Formula, System, Theory, Remark, Molecular adsorption energy (negative if bound) [eV]
methylated amorphous SiO2 with 2.8 × 10¹⁴ Si-CH3/cm² and 1.4 × 10¹⁴ OH/cm² (SiOCH model), "bis(tert-butylimido)bis(dimethylamido)molybdenum adsorbed, supercell area of 1.45 nm²", ωB97M-V//r2SCAN+rVV10, not checked against measurements; one patch of a glass that a learned potential made; the slab may have a lower form, -1.11
TiN(111) surface with 1 ML of NH at the lattice positions of the next N layer, "RuO4 adsorbed, supercell area of 0.93 nm²", rev-vdW-DF2//r2SCAN+rVV10, not checked against measurements; a structure isn't fully relaxed; includes a rearrangement of the surface, -2.10
amorphous Al2O3 with 7.2 OH/nm², "WCl5 adsorbed on a full inhibitor layer of acetic acid (bound by AcOH + OH* → C2H3O2* + H2O; 5.4 per nm²), supercell area of 1.11 nm²", HSE06-D3(BJ)//r2SCAN+rVV10, not checked against measurements; one patch of a glass that a learned potential made; the reference layer relaxed to a lower form; the slab has a lower form, -1.43
bare Cu(111), "benzaldehyde adsorbed, 0.88 nm² cell", r2SCAN+rVV10, -, -1.09
Ru(0001) surface with a full monolayer of hydrogen adsorbed at fcc sites, "MoO2Cl2 adsorbed, supercell area of 1.01 nm²", r2SCAN+rVV10, not checked against measurements, -0.48
bare W(110) slab, "tetrakis(dimethylamido)hafnium adsorbed on a full inhibitor layer of butyl(dimethylamino)dimethylsilane (bound by SiMe2(nBu)(NMe2) → SiC8H20N* + ½ H2; 2.0 per nm²), supercell area of 1.48 nm²", optB88-vdW//r2SCAN+rVV10, not checked against measurements, -1.21
amorphous Si3N4 with 4.3 NH2 and 4.3 NH per nm², "tricarbonyl(cycloheptatriene)molybdenum adsorbed on a full inhibitor layer of acetylacetone (enol) (bound by Hacac + NH2* → C5H7O2* + NH3; 3.4 per nm²), 1.16 nm² cell", rev-vdW-DF2//r2SCAN+rVV10, not checked against measurements; one patch of a glass that a learned potential made; the slab has a lower form, -0.58
amorphous HfO2 with 6.7 OH/nm², "tetrakis(tert-butoxo)hafnium adsorbed on a full inhibitor layer of bis(dimethylamino)dimethylsilane (bound by SiMe2(NMe2)2 + H* → SiC4H12N* + C2H7N; 1.7 per nm²), less one molecule per cell,, supercell area of 1.19 nm²", ωB97M-V//r2SCAN+rVV10, not checked against measurements; crowded by its periodic images; one patch of a glass that a learned potential made, -1.63